Calculations on Ge3 Sn1 (P$\bar{4}$m2) with r2SCAN+rVV10 yield a compression modulus of 63 GPa.
With r2SCAN, we obtain for B2 Fe4 Mn1 P1 (I4/mcm) a compression modulus of 191 GPa.
With r2SCAN, we obtain for VIr3 (Pm-3m) a compression modulus of 349 GPa.
With r2SCAN, we obtain for Cd15 Mn1 N32 Si16 (P1) a compression modulus of 191 GPa.
With r2SCAN, we obtain for Fe3 Ge1 Mn2 (I4$_{1}$/amd) a compression modulus of 131 GPa.
With r2SCAN+rVV10, we obtain for O2 Rb5 (C2/c) a compression modulus of 6 GPa.
With r2SCAN, we obtain for Fe2 Rb1 Se3 (Cmcm) a compression modulus of 18 GPa.
With r2SCAN, we obtain for CrB-type ThRu a compression modulus of 120 GPa.
With r2SCAN+rVV10, we obtain for O5 Sc2 Sr2 (Ima2) a compression modulus of 119 GPa.
Calculations on Ir1 Sr3 (Cmcm) with r2SCAN+rVV10 yield a compression modulus of 24 GPa.
Calculations on LiSn3Te4 (Cmmm) with r2SCAN+rVV10 yield a compression modulus of 43 GPa.
Calculations on Tm2V2O7 (Fd-3m) with r2SCAN yield a compression modulus of 220 GPa.
With r2SCAN, we obtain for Al5 Fe1 Mn4 (P4/m) a compression modulus of 105 GPa.
With r2SCAN, we obtain for CuGe2As3 (Cc) a compression modulus of 72 GPa.
Calculations on spinel zinc indate with r2SCAN yield a compression modulus of 157 GPa.
Calculations on Bi7 Mn1 O32 V8 (P1) with r2SCAN yield a compression modulus of 70 GPa.
With r2SCAN, we obtain for Co2 Mn1 Y2 (Immm) a compression modulus of 82 GPa.
With r2SCAN, we obtain for C1 N2 O2 Ti5 (R$\bar{3}$m) a compression modulus of 252 GPa.
Calculations on Ag2 K2 Zn15 (R$\bar{3}$m) with r2SCAN yield a compression modulus of 64 GPa.
Calculations on C5 Mo1 Ti4 (I4/m) with r2SCAN yield a compression modulus of 285 GPa.
With r2SCAN, we obtain for La1 Sm3 (P6$_{3}$/mmc) a compression modulus of 31 GPa.
With r2SCAN, we obtain for Be12 Mo1 (I4/mmm) a compression modulus of 144 GPa.
With r2SCAN, we obtain for Ir16SnSi15 (Cm) a compression modulus of 221 GPa.
With r2SCAN+U, we obtain for Mn5 O13 Sr5 (P4/m) a compression modulus of 134 GPa.
With r2SCAN, we obtain for Ge1 N3 Sr3 (R$\bar{3}$) a compression modulus of 70 GPa.
With r2SCAN, we obtain for In32 Ir1 S31 (Cm) a compression modulus of 29 GPa.
With r2SCAN, we obtain for Sc2Mg2Pd (I4/mmm) a compression modulus of 62 GPa.
Calculations on Mg2Ag5Al (Pbam) with r2SCAN yield a compression modulus of 89 GPa.
With r2SCAN+rVV10, we obtain for Mg5 Rh6 Sb1 (Immm) a compression modulus of 144 GPa.
With r2SCAN, we obtain for Hf14 O32 Pd1 Zr1 (P1) a compression modulus of 217 GPa.
Calculations on 1T-rhodium ditelluride with r2SCAN+D4 yield a compression modulus of 58 GPa.
Calculations on Co2 Ge3 Sc3 (Cmcm) with r2SCAN yield a compression modulus of 115 GPa.